* H diffusion along the coincidence interface between Mo (110) and Ti (0001), matched at 15:14 surface cells, rotated by 0.4°, Ti strained by 1.4% and -0.6%: RPBE (remark: the same calculation in r2SCAN missed its lab check; an idealized interface; the defect probably lies lower away from the interface; a lower structure of the clean boundary exists) interstitial H migration energy along [1̄11] 0.42 eV, interstitial H migration energy along [11̄2] 0.31 eV
* polar orthorhombic hafnium oxide (Pca2₁), Kᵢ: r²SCAN (remark: this charge state isn't settled) Bader charge on K for defect charge state q = -5 0.67 e
* one Mn atom adsorbed on bare NiSi(010) (Pnma, b < a and b < c): r²SCAN+rVV10 (remark: this method missed its lab check on metal adatoms; the thin slab distorts; the surface is metastable, as it has a lower form) adatom adsorption energy, E_ads = E(slab+atom) − E(slab) − E(atom) -3.929 eV
* the reaction Ru(chd)(CO)3(g) + 1/3 O3(g) → Ru(s) + C6H6(g) + 3 CO(g) + H2O(g), chd: 1,3-cyclohexadiene: ωB97M(2) with measured sublimation enthalpies (remark: the same calculation in ωB97M-V missed its lab check) enthalpy of reaction at 298 K -1.07 eV
* the reaction Al(CH3)2Cl* → Al(CH3)Cl* + CH3* on Al/Co-terminated CoAl(110) precovered with 6.6 Cl per nm², 0.91 nm² cell: harmonic transition-state theory on r²SCAN+rVV10//rev-vdW-DF2 (remark: the same calculation in rev-vdW-DF2 missed its lab check on clean surfaces' barriers; the energy of spin polarization is rev-vdW-DF2's; the program warned about an electronic state; the layer rearranges into a higher form than its reference, and a lower one may exist; any barrier to entering the layer is left out; the slab's lower magnetic state isn't used; may be too fast, as any rise to the separated fragments isn't counted) log10 of the probability of reaction per impinging gas molecule at 300 °C, provided the layer does not block it -5.8
* Si2N2O (Cmc21), Cr on Si's site, charge +1, spin 1/2, about C1 symmetry, nucleus: Si with 1 O at 1.61 Å and 3 N at 1.71 to 1.76 Å, 2.97 Å from the atom with the most spin: HSE06 (remark: the isotropic part lacks core polarization) ²⁹Si A-tensor principal component of least magnitude -12.6 MHz, intermediate-magnitude principal value of the ²⁹Si hyperfine tensor -13.0 MHz, silicon-29 hyperfine interaction along the principal axis of strongest coupling -16.9 MHz
* α-Al₂O₃(0001) slab with O exchanged for 2 Cl at a density of 5.1 per nm², starting from the clean surface, recoil ejection of AlCl from the surface, kick along the outward normal to the group fragment of 1 Al and 1 Cl as a whole with ligands that it shared with its neighbours, which has 2 Al-O, 2 Al-Cl and 1 Cl-Al bonds to the surface and whose Al lies 4.32 Å below the highest atom, 1.37 nm² cell at 0 K, one trajectory after a recoil of 9.972 eV, the departing fragment being the kicked atoms with any ligands that hung on them, less any that have broken away: r²SCAN molecular dynamics (remark: may be off, as the trajectory didn't conserve energy well) normal kinetic energy of the departing fragment at 172.34 fs 0.13 eV, normal kinetic energy of the departing fragment at 583.57 fs 0.06 eV, normal kinetic energy of the departing fragment at 643.56 fs 0.06 eV, normal kinetic energy of the departing fragment at 709.56 fs 0.30 eV
* amorphous In-Ga-Zn oxide (In:Ga:Zn = 10:1:1), In atom (with a share of the trapped electrons; neighbours O at 2.11, 2.12 and 2.14 Å; H at 2.25 Å; nearest metal In at 2.87 Å; 1.47 Å from the defect) at an O vacancy with one H 2.3 Å away (charge -1; as H on metal; the missing O was bonded to 3 In; the metals nearest to the vacant site are In at 1.5 Å, In at 1.9 Å, In at 2.3 Å, In at 3.1 Å and In at 3.5 Å): HSE06 ΔSCF on r²SCAN geometries (remark: not checked against measurements; a learned potential made the glass; it may ionize in a larger cell; metals trap two of the electrons, and in HSE06 such forms are almost never as stable as charge +1; without the cell's charged background, about 0.2 eV higher per unit of positive charge) ΔBE(In 3d) relative to the In mean in the defect-free film -0.23 eV
* a-Co₅₀Ti₅₀, melt-quenched, begun with parallel moments: r²SCAN on PBEsol geometries (remark: this functional tends to overestimate metals' moments; a learned potential made the glass) density of states at the Fermi level 0.80 states/(eV atom)
* amorphous phase of In-Ga-Zn-O with 2:3:1 cation stoichiometry, O atom (neighbours Zn at 1.98 Å (which has 4 O), In at 2.08 Å (4 O), Ga at 2.20 Å (4 O), In at 2.39 Å (6 O); 1.7 Å from the defect) at an O vacancy with one H 4.0 Å away (charge 0; as H on metal; the missing O was bonded to 2 In and 2 Ga; the metals nearest to the vacant site are In at 1.7 Å, Zn at 1.8 Å, Ga at 2.2 Å, Ga at 3.2 Å and Ga at 3.6 Å): HSE06 on r²SCAN geometries (remark: not checked against measurements; a learned potential made the glass; it may ionize in a larger cell; this form is never the stable one in HSE06) ¹⁷O isotropic hfcc -52.0 MHz, smallest-magnitude principal component of the oxygen-17 hyperfine interaction -33.5 MHz, intermediate-magnitude principal value of the ¹⁷O hyperfine tensor -33.7 MHz, largest-magnitude ¹⁷O A-tensor principal component -88.8 MHz
* LiNbO3-type lithium tantalate, Nb(Li): HSE06 nearest-neighbour Nb–O distance, charge state +4 1.91 Å, off-center displacement of Nb (charge state +4) 0.07 Å, nearest-neighbour Nb–O distance, charge state +3 1.92 Å, off-center displacement of Nb (charge state +3) 0.13 Å, nearest-neighbour Nb–O distance, charge state +2 1.95 Å, off-center displacement of Nb (charge state +2) 0.33 Å
* In-Zn-O in the amorphous phase (In:Zn at. ratio 2:1), In atom (bonded to 6 O at 2.11 to 2.33 Å), defect-free, quenched sample 7: r²SCAN (remark: such values missed their lab check, which had only other elements; a learned potential made the glass) indium-115 quadrupolar coupling C_Q 191 MHz, asymmetry parameter of the nuclear quadrupole interaction 0.70